DFT results

With DFT-r2SCAN, we obtain for an O atom (bonded to 1 In and 2 Ga; 2.84 Å from the defect) at interstitial H (charge -1; as H on metal; nearest metals In at 1.8 Å, Ga at 2.3 Å, Ga at 2.9 Å, In at 3.0 Å and Ga at 3.2 Å) in amorphous indium-gallium oxide (1:1 In:Ga) (remark: such values missed their lab check; a learned potential made the glass; usually not the lowest form at this charge) a nuclear quadrupole coupling constant C_Q of ¹⁷O of 5.14 MHz and an asymmetry parameter of the nuclear quadrupole interaction of 0.31. Calculations on Al(CH3)ClF(a) → Al(CH3)Cl(a) + F(a) on the Al-terminated (110) face of Al3Ta with harmonic transition-state theory on optB88-vdW//rev-vdW-DF2 (remark: the same calculation in rev-vdW-DF2 missed its lab check on barriers) yield a log₁₀ of the forward rate constant kf (s⁻¹) at 200 °C of 5.8, a log₁₀ of the forward rate constant kf (s⁻¹) at 300 °C of 7.2, a log₁₀ of the forward rate constant kf (s⁻¹) at 400 °C of 8.3, a log10 of the backward rate constant in site⁻¹ s⁻¹ at 300 °C and unit coverages of 13.1 and a log₁₀ of the surface reaction probability per collision from the gas phase at 300 °C of 0.0. With DFT-r2SCAN, we obtain for an O atom (bonded to 3 Ga; 2.68 Å from the defect) at an O vacancy (charge +2; the missing O was bonded to 3 Ga; nearest metals Ga at 2.2 Å, Ga at 2.3 Å, Ga at 2.7 Å, Ga at 3.3 Å and Ga at 3.8 Å) in am-Ga2O3 (remark: not checked against measurements; a learned potential made the glass; without the cell's charged background, about 0.2 eV higher per unit of positive charge; with the core hole its sign may differ) an O 1s binding energy shift in the initial-state approximation, relative to the O mean in the pristine film of 0.56 eV and a change in the atom's initial-state O 1s binding energy on introducing the defect of 0.30 eV. With binary-encounter-Bethe (BEB) theory on Hartree-Fock orbitals with an ωB97M-V threshold, we obtain for gaseous c-C4H8 (name: cyclobutane) (remark: not checked against measurements) a k_ion (Maxwellian electrons, kBT = 2 eV) of 1.8e-16 m³/s, a k_ion (Maxwellian electrons, kBT = 3 eV) of 1.7e-15 m³/s, a k_ion (Maxwellian electrons, kBT = 5 eV) of 1.2e-14 m³/s and a k_ion (Maxwellian electrons, kBT = 10 eV) of 6.9e-14 m³/s. With DFT-HSE06, we obtain for Ru on Hf's site in monoclinic HfO2 (P21/c) (charge -1, spin 1/2, about C1 symmetry, nucleus: O with 3 Hf at 2.12 to 2.24 Å and 1 Ru at 2.18 Å, 2.18 Å from the atom with the most spin) a ¹⁷O isotropic hyperfine coupling constant of -10.2 MHz, an A_dip(¹⁷O) (A∥ = A_iso + 2A_dip) of -3.78 MHz, a ¹⁷O quadrupole coupling constant of -2.08 MHz, a nuclear quadrupole coupling asymmetry η of 0.40, a ∫(ρ↑ − ρ↓) dV over the atom's Voronoi cell of 0.019 electrons and an integrated s spin density inside the atomic PAW sphere of 0.001 electrons. Calculations on gaseous RuF2(OH) (name: difluoro(hydroxo)ruthenium) with r2SCAN-D4//ωB97X-D3(BJ) (remark: not checked against measurements; a ground state's spin is unsure; not a one-electron transition, so may not be a spectrum's first strong band) yield an anion vertical electron detachment energy (VEDE) of 2.86 eV. Calculations on the gas-phase reaction Sn(NMe2) → Sn + NMe2 with a collision-limit estimate on ωB97M(2)//PBE0-D3(BJ) (remark: not checked against measurements; spin-orbit coupling is treated only roughly) yield a log₁₀ of the upper-bound high-pressure-limit rate coefficient in s⁻¹ at 200 °C of -10.2, a log₁₀ of the upper-bound high-pressure-limit rate coefficient in s⁻¹ at 300 °C of -5.7 and a log₁₀ of the upper-bound high-pressure-limit rate coefficient in s⁻¹ at 400 °C of -2.4. With ωB97M-V//PBE0-D3(BJ), we obtain for the gas-phase reaction Si(allyl)Me3 → SiMe3 + allyl (remark: not checked against measurements) a bond dissociation enthalpy, ΔH_298 of 327.1 kJ/mol, a free energy change ΔG for the reaction at 298 K, 1 bar of 277 kJ/mol, a free energy change ΔG for the reaction at 500 K, 1 bar of 242 kJ/mol and a free energy change ΔG for the reaction at 700 K, 1 bar of 207 kJ/mol.